First-principles data

Compound  Space group  Case  Functional  Remark  Result
HfSSe on GaSe with the Se plane at the interface (Se-Hf-S upward), AbbA AcB stacking  -  site order bottom to top, uppercase = anion, coherently strained layers  rev-vdW-DF2  not checked against measurements; sensitive to the choice of valence shells  energy relative to AbbA BaC stacking 60.33 meV per unit cell; interlayer spacing between the facing atomic planes 3.744 Å
H-terminated Si(111) (one H per surface Si atom)  -  etch step (*Si)3Si(OCH3) + HF(g) → (*Si)2SiF(OCH3) + *SiH (HF breaking the Si-Si back bond), 1.15 nm² surface cell  HSE06-D3(BJ)//r2SCAN+rVV10  its k-points omit Γ, so the gap may be too wide  calculated gap of the thin slab with its surface states (before the step) 1.84 eV; highest occupied level of the slab (before the step, relative to vacuum) -5.12 eV; lowest unoccupied level of the slab (before the step, relative to vacuum) -3.28 eV; calculated gap of the thin slab with its surface states (at the transition state) 1.86 eV; calculated gap of the thin slab with its surface states (with the products adsorbed) 1.91 eV
ordered Mg0.75Cd0.25Te  P-43m, no. 215  point defect N_i, ordered alloy  r2SCAN+rVV10 with HSE06 band edges  a lower state may be missing; a further charge may be stable  highest stable charge 1 e
otherwise clean GaAs(110)  -  reaction AsH2C(CH3)3(g) + CH3* → AsHC(CH3)3* + CH4(g) (exchange with a surface group; the molecule's H atom bonds to the surface group's C atom, and the rest of the molecule stays on the surface) at a surface Ga atom, a neighbouring As bears H, 1.35 nm² cell  r2SCAN+rVV10  -  H-C distance at the transition state (a bond that the reaction forms) 1.43 Å; As-H distance at the transition state (a bond that the reaction breaks) 1.84 Å; Ga-C distance at the transition state (a bond that the reaction breaks) 2.16 Å; lower bound on the transition state's imaginary frequency 1142 cm-1
HfO2/SiO2 on Si0.75Ge0.25(001) strained to Si  -  O atom (bonded to 2 Si at 1.67 Å with an angle of 158°; 1.3 Å from the defect's centre; 0.4 Å into the Si0.75Ge0.25 from the Si0.75Ge0.25/SiO2 interface at the channel's upper face) at a Si vacancy (charge -1; spin moment 1 μB; 1.7 Å into the Si0.75Ge0.25 from the Si0.75Ge0.25/SiO2 interface at the channel's upper face) in a stack  HSE06 ΔSCF  atoms' shifts narrowly missed their lab check; one small model of the interface; the alloy is an ordered stand-in; the mean of any spin-split line; atoms move off their sites  core-level O 1s binding-energy shift (relative to the same atom without the defect) -0.43 eV
intermediate structure of antiparallel bilayer CaI2 halfway between its AbC-AcB and AbC-BaC states  -  stacking sequence read from the bottom up, capital letters denote anions  LDA  not checked against measurements  energy relative to AbC AcB stacking 16.52 meV per unit cell; interlayer spacing between the facing atomic planes 3.433 Å
S on O's site near the interface of amorphous HfO2 on monolayer WS2  -  3.0 Å into the amorphous HfO2 from interface 1, at a site bonded to 3 Hf  HISS  one site in one model; one charge is only metastable; includes a wider rearrangement of the stack; not converged with the cell's size; the same calculation in HSE06 missed its lab check  transition level above valence band of monolayer WS2 (+2/+1) 2.34 eV
theta-Al2O3  C2/m, no. 12  point defect H_i, total spin moment of 0 μB in the +1 charge state and 1 μB in the 0 charge state  HSE06  one charge is never the lowest (negative U); such values missed their lab check  relaxation energy (charge +1, from the geometry of charge 0) 4.19 eV; Huang Rhys factor (charge +1, from the geometry of charge 0) 32; effective phonon energy (charge +1, along the +1/0 configuration coordinate) 134 meV; effective phonon energy (charge 0, along the +1/0 configuration coordinate) 73 meV
monoclinic HfO2(001) between Ti3AlC(001) electrodes  -  O atom (bonded to 1 Al at 2.01 Å, 1 Ti at 2.03 Å and 2 Hf at 2.09 to 2.12 Å; 2.4 Å from the defect's centre; 1.5 Å into the monoclinic HfO2(001) from the electrode's outer plane) at interstitial H (1.8 Å into the monoclinic HfO2(001) from the electrode's outer plane) in a stack  r²SCAN  one small model of the interface; the stack's own moments are left out  Bader charge of O (ground state) -1.48 e; gain of electrons on the atom with a core hole (in the bands within about 1 eV of the Fermi level) 0.00
second intermediate in the aqueous oxidation of the Ge-Si bond of GeH2(SiH3)-SiH3 (a cluster model of SiGe) by HO2⁻  -  4 further explicit waters, etchant at 1 mol/L, multistep oxidation; at this point: with the bond broken and nothing in its place  B3LYP-D4/C-PCM  -  Ge-Si distance (bond to the leaving group) 4.131 Å
wurtzite AlN  P6_3mc, no. 186  Ti_Al–Be_Al pair, charge -1, spin 1/2, about Cs symmetry, nucleus: Al with 4 N at 1.85 to 1.90 Å, 3.22 Å from the atom with the most spin, mean of 2 alike  DD-PBE0 on HSE06 geometries  -  net spin on the atom (in its Voronoi cell) 0.004 electrons
the aqueous equilibrium [Pt(OH)4(H2O)2] + CH3N5 ⇌ [Pt(CH3N5)(OH)4(H2O)] + H2O  -  ligand, in any protonation state: 5-aminotetrazolate  LC-ωPBE-D3(BJ)/SMD//B3LYP-D4 with no outer waters  not checked against measurements, and ωB97M-V/SMD's mean absolute error on binding constants is 9.3 log units  log10 of the equilibrium constant at 25 °C 9.6
cyclo[C(CH3)(SiH)CHCHCHCH]* dissociating to (MeCp)* + SiH* on the silicon-terminated HfSi(210) surface (axes b < c < a)  -  -  rev-vdW-DF2  not checked against measurements  reaction energy (each species adsorbed separately) -0.59 eV
fluorinated (110) face of rutile-phase SnO2 carrying 9.3 fluorine atoms per square nanometer  -  reaction SnH3* + F* + H2(g) → SnH4* + HF(g) at a top Sn atom (originally bonded to 5 O and 1 F), 1.29 nm² surface cell  RPBE//r2SCAN+rVV10  not checked against measurements; a state may be metastable; sensitive to the slab's thickness; the last uptake includes an O atom's return to its site  reaction energy of the ligand's uptake 0.50 eV
dissociation of adsorbed CH2CH into adsorbed CH2 and CH on the (101) surface of θ-CuAl2, Al/Cu-terminated  -  -  optB88-vdW//rev-vdW-DF2  not checked against measurements  reaction energy (each species adsorbed separately) 0.64 eV
amorphous ternary oxide containing indium and gallium in a mole ratio of 2 to 1  -  O atom (bonded to 2 In and 1 Ga; to 3 In and 1 Ga without the defect; 1.74 Å from the defect) at interstitial H (charge +1; as a hydroxyl; nearest metals Ga at 2.2 Å, Ga at 2.5 Å, In at 2.7 Å, In at 2.8 Å and Ga at 2.8 Å)  LAK on r2SCAN geometries  such values missed their lab check; a learned potential made the glass  quadrupole coupling C_Q of ¹⁷O 3.81 MHz
BiSbTe3  P2/m, no. 10  point defect Cr_i, ordered alloy  DD-RSH-CAM  a lower state may be missing; a further charge may be stable; this method missed its lab check  lowest stable charge 0.00 e
amorphous In-Ga-Zn oxide (In:Ga:Zn = 1:3:6)  -  O atom (bonded to 1 In, 1 Ga and 1 Zn; 3.88 Å from the defect) at interstitial H (charge +1; as a hydroxyl; nearest metals Zn at 2.5 Å, Ga at 2.7 Å, In at 2.8 Å, Zn at 3.0 Å and Zn at 3.1 Å)  r²SCAN  not checked against measurements; a learned potential made the glass; without the cell's charged background, about 0.2 eV higher per unit of positive charge; with the core hole its sign may differ  initial-state O 1s binding-energy shift (relative to its element's mean in the defect-free film) 0.37 eV; initial-state O 1s binding-energy shift (relative to the same atom without the defect) 0.21 eV
gaseous Zr(MeCp)Me(OMe)  -  name: methoxo(methyl)(methylcyclopentadienyl)zirconium  binary-encounter-Bethe (BEB) theory on G0W0 levels//ωB97X-D3(BJ)  not checked against measurements  total electron-impact ionization cross section at 50 eV 28.1 Å²; total electron-impact ionization cross section at 70 eV 29.3 Å²; total electron-impact ionization cross section at 100 eV 28.3 Å²; total electron-impact ionization cross section at 200 eV 22.2 Å²; total electron-impact ionization cross section at 500 eV 12.9 Å²; total electron-impact ionization cross section at 1000 eV 7.82 Å²
Mo(110), with half a layer of O in threefold hollows (2×1)  -  N atom (in C8H24N4Ta; bonded to 2 C and Ta; one of 3 alike) of reacted Ta(NMe2)5 (split into C8H24N4Ta (on Mo and O) and C2H6N (on Mo)), coverage 0.89 per nm²  RPBE ΔSCF on r2SCAN+rVV10 geometries  not checked against measurements; other products may be lower; the hole is probably overscreened in this small cell  core-level N 1s binding-energy shift (relative to N bonded to 2 C and Ta in gaseous Ta(NMe2)5, a mean over 5 such atoms, after adding the adsorbate-free surface's work function) 0.52 eV
ordered Sc0.125Al0.875N  Cm, no. 8  point defect Er_Sc, ordered alloy  DD-RSH-CAM  a charge may not be stable; a further charge may be stable  highest stable charge 1 e
cubic Sc2O3  Ia-3  N on O's site next to a vacancy of Sc, charge 0, C1 symmetry, atom: the defect's N, with 1 O and 2 Sc as neighbours  r²SCAN  -  on-site force constant (stiffest axis, with all other atoms held) 59.0 eV/Å²; on-site force constant (middle axis, with all other atoms held) 3.28 eV/Å²; on-site force constant (softest axis, with all other atoms held) 2.01 eV/Å²
the reaction CH3CH2I* → CH3CHI* + H* on Ru(0001) precovered with 1.3 dmpd per nm²  -  1.59 nm² cell, dmpd: 2,4-dimethylpentadienyl  harmonic transition-state theory on r2SCAN+rVV10//rev-vdW-DF2  the same calculation in rev-vdW-DF2 missed its lab check on clean surfaces' barriers; any barrier to entering the layer is left out; only an estimate, as no saddle converged; further bonds break past the saddle  log10 of the reaction probability per collision from the gas (300 °C, if the layer doesn't block it) 0.0
Sn-substituted GaAs (F-43m, As-site dopant fraction 6.25%, dopant concentration 1.4×10²¹ cm⁻³)  -  periodically doped with neutral impurities, r2SCAN cell parameters from before doping, excluding SOC  LAK on r2SCAN geometries  not checked against measurements  Fermi level below the valence band edge 0.274 eV; Fermi level below the conduction band edge 1.444 eV